According to r2SCAN meta-GGA, CaNi2P4 (space group Fddd, orthorhombic) has an avg. Bader charge (Ca) of 1.47 e, an avg. Bader charge (Ni) of 0.04 e and an avg. Bader charge (P) of -0.39 e. According to r2SCAN+rVV10, K4(O2)Br3 (space group C2/c) has an avg. Bader charge (K) of 0.85 e, an avg. Bader charge (O) of -0.45 e and an avg. Bader charge (Br) of -0.83 e. According to r2SCAN meta-GGA, Ba2Zn2Ge (space group C2/m, monoclinic) has an avg. Bader charge (Ba) of 1.17 e, an avg. Bader charge (Zn) of -0.55 e and an avg. Bader charge (Ge) of -1.24 e. At the r2SCAN meta-GGA level, Sc2GaAl (space group Pmma, orthorhombic) shows an avg. Bader charge (Sc) of 1.32 e, an avg. Bader charge (Ga) of -1.44 e and an avg. Bader charge (Al) of -1.21 e. At the r2SCAN+rVV10 level, C6H18Cl4MnN2 (space group P2_1/c, monoclinic) shows an avg. Bader charge (N) of -1.13 e, an avg. Bader charge (H) of 0.18 e, an avg. Bader charge (Mn) of 1.43 e, an avg. Bader charge (C) of 0.11 e and an avg. Bader charge (Cl) of -0.76 e. At the r2SCAN meta-GGA level, Hf2TiPd (space group P4/mmm, tetragonal) shows an avg. Bader charge (Hf) of 0.63 e, an avg. Bader charge (Ti) of 0.43 e and an avg. Bader charge (Pd) of -1.68 e. At the r2SCAN+U level, CuMn2F9 (space group C2/m, monoclinic) shows an avg. Bader charge (Cu) of 1.55 e, an avg. Bader charge (Mn) of 2.20 e and an avg. Bader charge (F) of -0.66 e. At the r2SCAN meta-GGA level, Sc4SbN2S (space group P-6m2, hexagonal) shows an avg. Bader charge (Sc) of 1.65 e, an avg. Bader charge (Sb) of -1.11 e, an avg. Bader charge (N) of -2.03 e and an avg. Bader charge (S) of -1.44 e.